First-principles data

tetragonal (P42/nmc) ZrO2 with Y on 6.25% of the cation sites and compensating vacancies on 1.56% of the O sites, clamped to the polar phase's (001) plane at -1% biaxial strain, in its own lowest orientation, one quasi-random Zr30Y2O63 cell by LDA (remark: the same calculation in r2SCAN+rVV10 missed its lab check) → ΔE vs. polar Pca21 film -20.6 meV per formula unit
asymmetric 35.4° grain boundary (1 -4 1)/(-11 -4 5) (Σ27) in bcc Ta by r2SCAN + Landauer transport (remark: this method missed its lab check) → resistance-area product 0.872 fΩ m², mean electron reflection probability for incidence from the (1 -4 1) grain 60.6 %, mean electron reflection probability for incidence from the (-11 -4 5) grain 60.1 %, conductance per area from the Landauer formula 0.6922 ×10¹⁵ S/m²
dehydrated a-SiO₂ (strained, exposed Si sites, 1.4 free OH nm⁻²), O atom (in C5H7O2; bonded to C, and to Si of the surface; O-C 1.30 Å, O-surface Si 1.74 Å) of reacted acetylacetone (enol) (split into C5H7O2 (on Si) and H (on O)), 0.69 nm⁻² coverage by PBEsol ΔSCF on r2SCAN+rVV10 geometries (remark: its lab check passed, but had no case like this; one small patch, and a learned potential made the glass; the surface is metastable, as it has a lower form; other products may be lower) → BE(O 1s) relative to E_vac of the surface prior to adsorption (single-line experimental calibration) 539.17 eV, oxygen 1s core-electron binding energy shift (ΔCEBE) from the same level in the substrate 0.99 eV
otherwise H-passivated Si(001)-2×1 surface with rebonded SB steps, reaction SiH2Cl2(g) → SiHCl2* + H* (dissociative adsorption) at the two atoms of the upper terrace's last dimer (bare Si and bare Si), in-plane supercell area 4.73 nm² by r2SCAN+rVV10 (remark: not checked against measurements) → reactant adsorption energy (negative if bound) -0.32 eV, reaction energy ΔE, separated reactants → product -2.38 eV
IrO2 [P42/mnm], H migration by the interstitial mechanism, no tunneling, in the fastest direction, along [001], under 1 bar of H2, as if the solution stayed dilute and no compound formed by RPBE + harmonic transition-state theory on rescaled r2SCAN geometries and vibrations (remark: not checked against measurements) → base-10 logarithm of the permeability in atoms per meter per second at 100 °C 3.6, base-10 logarithm of the permeability in atoms per meter per second at 400 °C 10.7, base-10 logarithm of the permeability in atoms per meter per second at 800 °C 14.0
intermediate in the aqueous oxidation of the Si-Si bond of SiH(SiH3)2-SiH3 (a cluster model of silicon) by HO2⁻, 3 further explicit waters, etchant at 1 mol/L, multistep oxidation; at this point: with the bond whole by B3LYP-D4/C-PCM → silicon–silicon separation along the bond to the leaving group 2.369 Å
polar orthorhombic (Pca21) ZrO2 with Si on 3.12% of the cation sites and uncompensated vacancies on 3.12% of the O sites, stress-free, one quasi-random Zr31SiO62 cell, uniform polarization reversal with the polar and spacer layers swapping roles by PBEsol (remark: the same calculation in r2SCAN+rVV10 missed its lab check; real films switch at far lower fields) → intrinsic coercive field from the maximum slope of the switching path, forward 10.6 MV/cm, intrinsic E_c from the steepest slope of the path (backward) 4.9 MV/cm
uncovered (111) face of CoSi₂ with a terminal silicon–cobalt–silicon trilayer, surface Si atom (bonded to 2 Co and Si, and to O of the adsorbate; 0.1 Å above the adsorbate-free surface's top heavy atom) beside adsorbed atomic O, 0.91 nm⁻² coverage by RPBE ΔSCF on r2SCAN+rVV10 geometries (remark: its lab check passed, but had no case like this; a bond of the surface opens) → silicon 2p3/2 electron binding energy below the Fermi level after calibration against a single experimental peak 99.37 eV, silicon 2p3/2 core-electron binding energy shift (ΔCEBE) from the same level in the substrate -0.13 eV
SiO₂ on unstrained Si₀.₅Ge₀.₅(001), Ge atom (bonded to 2 Si at 2.40 Å and 2 Ge at 2.44 to 2.45 Å; 8.9 Å into the Si0.5Ge0.5 from the interface) in a stack by r2SCAN ΔSCF on HSE06 geometries (remark: atoms' shifts narrowly missed their lab check; one small model of the interface; the alloy is an ordered stand-in) → Ge 2p binding energy shift relative to the average inside the Si₀.₅Ge₀.₅ layer 0.00 eV
pristine Mo(110), reaction MoO2Br2 → MoBr* + O* + O* + Br* (in which further bonds part too), in-plane cell area 1.12 nm², pressure of the gas 10 Pa by transition-state theory on r2SCAN+rVV10 (remark: this method missed its lab check on sticking probabilities; an upper limit; no saddle was found; other bonds change too; the adsorbed molecule has a nearly broken bond) → lg(r_net / s⁻¹) per site, competing pathways excluded, T = 150 °C 4.2, lg(r_net / s⁻¹) per site, competing pathways excluded, T = 250 °C 4.1, lg(r_net / s⁻¹) per site, competing pathways excluded, T = 350 °C 4.1, lg(r_net / s⁻¹) per site, competing pathways excluded, T = 450 °C 4.1
gaseous GaF3(NCMe)⁻, doublet, anion of: (acetonitrile)trifluorogallium by ωB97X-D3(BJ) → ZPE 1.399 eV
amorphous InGaZnO4 (cooled at 3 K/ps) by r²SCAN (remark: a learned potential made the glass) → fraction of indium atoms in 4-fold coordination 3 %, fraction of indium atoms in 5-fold coordination 41 %, fraction of indium atoms in 6-fold coordination 54 %, fraction of indium atoms in 7-fold coordination 2 %
Ge_Ir in IrSi(011) (Si-terminated, site depth 0.8 Å), b < a < c setting, Ge relaxes off-site by r2SCAN+rVV10 on rescaled rev-vdW-DF2 geometries (remark: the same calculation in rev-vdW-DF2 missed its lab check on pure metals; metastable, as the impurity lies lower away from the site) → substitution energy of Ge for Ir relative to bulk Ge and bulk Ir 0.94 eV
reaction [CdCl(H₂O)₅]⁺ + Cl⁻ ⇌ [CdCl₂(H₂O)₄] + H₂O in aqueous solution by r2SCAN-D4/SMD//B3LYP-D4 with 12 explicit outer waters (remark: the same calculation in ωB97M-V/SMD missed its lab check; the method's mean absolute error on like measurements is 1.9 log units) → common logarithm of the equilibrium binding constant at 25 °C -2.6
dissociation of adsorbed SiBrN(CH₃)₂ into adsorbed N(CH₃)₂ and SiBr on the Si-terminated C54 TiSi₂(111) surface by harmonic transition-state theory on RPBE//rev-vdW-DF2 (remark: a lower minimum than the products' lies just after the saddle) → common logarithm of the rate constant of the back reaction in s⁻¹ per site, at 300 °C and unit coverages 10.1
AlAu [P2₁/m], vacancies created by randomly removing Au atoms, concentration 12% on the gold sublattice, 6.0 per 100 sites overall by PBEsol (remark: the perfect host distorts too; a cell changed shape, which a film might not allow) → minimum interatomic distance r_min for Au-Au pairs 2.78 Å, minimum Au–Al nearest-neighbor distance 2.48 Å, minimum interatomic distance r_min for Al-Al pairs 2.69 Å
gaseous MoCp(OH)2, name: (cyclopentadienyl)dihydroxomolybdenum by B2GP-PLYP-D3(BJ)//ωB97X-D3(BJ) (remark: not checked against measurements; a ground state's spin is unsure) → VIE 6.32 eV, adiabatic ionisation energy 6.08 eV, vertical electron affinity (VEA) 0.20 eV, adiabatic electron affinity EA_ad 0.86 eV
perovskite modification of BaTiO₃, orthorhombic Amm2 film, (001) epitaxy, isotropic in-plane strain +2%, pseudocubic b ≥ a by PBEsol (remark: not checked against measurements) → average polar displacement of Ti along a 0.157 Å, mean polar off-centring of titanium along the b axis 0.157 Å, site-averaged Ti polar displacement δ_c 0.000 Å
clean NiAl(110) slab, surface Al atom (bonded to 6 Ni and 4 Al, and to Cl of the adsorbate; level with the adsorbate-free surface's top heavy atom) beside reacted SiHCl3 (split into Cl2HSi (on Ni) and Cl (on Al and Ni)), 1.08 nm⁻² coverage by RPBE ΔSCF on r2SCAN+rVV10 geometries (remark: its lab check passed, but had no case like this; its calibration, in a metal, may not carry over; other products may be lower) → aluminum 2p3/2 electron binding energy below the Fermi level after calibration against a single experimental peak 72.97 eV
thermal ALD of RuAl on Al-terminated RuAl(100) from Ru(C6H6)(chd), then AlH3(N(CH3)3), doses: 10 Pa for 2 s then 100 Pa for 10 s, with 5 s purges, chd: 1,3-cyclohexadiene by a mean-field microkinetic model on RPBE//rev-vdW-DF2 (worse than guessing on published processes) (remark: this model missed its lab check; growth from the precursor alone may be false; the model has no sink for the precursor's carbon, so any that stays limits growth; some by-products' volatility is assumed; no growth of RuAl; that may be false, as this functional puts deposition too far uphill; not yet steady) → net Al GPC at 100 °C 0.00 atoms/nm², net Ru GPC at 100 °C 0.00 atoms/nm²
AuCu3-type YIn3 [Pm-3m] by HSE06 (remark: not checked against measurements) → areal ballistic conductance for transport normal to the (001) plane 0.667 ×10¹⁵ S/m², areal ballistic conductance for transport normal to the (110) plane 0.666 ×10¹⁵ S/m², areal ballistic conductance for transport normal to the (111) plane 0.655 ×10¹⁵ S/m², mean ballistic G/A, averaged over all planes 0.667 ×10¹⁵ S/m²
unsupported (011) nanosheet comprising 8 cationic layers of m-HfO₂ (P21/c), 37 Å² surface cell, 5 H₂O added to each of the top and bottom faces by r2SCAN+rVV10 (remark: the same calculation in HSE06 missed its lab check; some molecules are loosely bound and turn easily; sensitive to the arrangement of H; the k-mesh can miss a band edge) → ionization energy (IE) from the bulk VBM to the mean vacuum level of the two faces 5.46 eV
gas-phase dissociation tBuSH → CH3C(CH2)(CH3)SH + H, parent molecule: tert-butanethiol by ωB97M-V//ωB97X-D3(BJ) (remark: not checked against measurements) → ΔE_diss(0 K) 4.27 eV
Mo/Ir(2 ML)/Ru(0001) (single adatom, pseudomorphic film) by r2SCAN+rVV10 (remark: the program warned about an electronic state; the added element's arrangement is assumed) → closest Ir separation at the energetically most favourable adsorption site 2.34 Å, vertical adatom height in the most favourable adsorption site, referenced to the clean surface's outermost atom 1.74 Å, Bader charge at the preferred adsorption site 0.85 e, size of the adatom's Hirshfeld spin moment at its lowest-energy binding site 0.00 Bohr magnetons, hcp−fcc hollow-site energy difference -0.271 eV
stack of monoclinic ZrO2(010) between TiN(001) electrodes, interface (2) by r²SCAN (remark: one small model of the interface; the same calculation in HSE06 failed its lab check) → oxide conduction band minimum relative to the Fermi level 0.35 eV
disordered RuO2 layer on Ru(0001), with 3.8 OH per nm² (a model of ruthenium's native oxide), H2 adsorbed, 1.57 nm² cell by r2SCAN+rVV10 (remark: one patch of a glass that a learned potential made) → closest approach of the molecule's H to any surface Ru atom 1.98 Å, maximum H–H bond elongation in the adsorbed molecule relative to the free molecule 6 %, Bader net charge of the adsorbate 0.08 e
cubic In₂O₃, point defect Mg_In, charge +1, spin 1, on the In site with 6 O at a mean 2.19 Å, about C1 symmetry, nucleus: In with 6 O at 2.13 to 2.20 Å, 2.2 Å from the atom with the most spin by HSE06 (remark: a lower, rearranged state exists; the isotropic part lacks core polarization) → smallest-magnitude principal component of the indium-115 hyperfine interaction -57.6 MHz, ¹¹⁵In A-tensor principal component (middle in magnitude) -58.9 MHz, ¹¹⁵In hyperfine A-tensor eigenvalue with the largest absolute value -62.7 MHz
pristine Cu(111), reaction Hf(NEtMe)4 → C12H31HfN4* + H* (by C-H scission; Hf(NEtMe)4 = tetrakis(ethylmethylamido)hafnium) at a full inhibitor layer of butanethiol (bound by BuSH → C4H9S* + ½ H2; 6.1 per nm²), less one molecule per cell,, in-plane cell area 1.48 nm² by r2SCAN+rVV10 (remark: an unconfirmed saddle) → d_TS(C–H), reacting atoms 1.72 Å, d_TS(H–Cu), reacting atoms 2.99 Å, d_TS(C–Cu), reacting atoms 2.10 Å
dissociative electron attachment to gas-phase CH₂I yielding H⁻ and CHI by ωB97M-V//ωB97X-D3(BJ) (remark: not checked against measurements; a ground state's spin is unsure) → thermodynamic energy threshold E_thr at 0 K 3.65 eV
an isolated pair of neutral Mg and Au atoms, lowest electronic state found, relative to the separate atoms by scalar-relativistic Hartree-Fock (remark: not checked against measurements) → two-body interaction energy at 2 Å separation 0.792 eV, two-body interaction energy at 2.2 Å separation -0.321 eV
glassy Si₃N₄, one H2 molecule, min.-energy site, 1 cell, d(center–nearest atom) = 2.46 Å in pristine glass, min. contact d(H···N) = 2.21 Å by rev-vdW-DF2 on r2SCAN+rVV10 geometries (remark: not checked against measurements; a learned potential made the glass; for the intact gas, which may also react with the glass) → E_sol (vs. free gas, < 0 if bound) 0.21 eV
pristine Co(0001), reaction MoO2Cl2 → MoOCl2* + O* at a full inhibitor layer of (dimethylamino)trimethylsilane (bound by SiMe3(NMe2) → SiC5H14N* + ½ H2; 2.0 per nm²), less one molecule per cell,, in-plane cell area 1.47 nm² by r2SCAN+rVV10 → Bader atomic charge of the Mo atom taking part in the reaction, at the transition state 1.56 e, Bader atomic charge of the O atom taking part in the reaction, at the transition state -1.06 e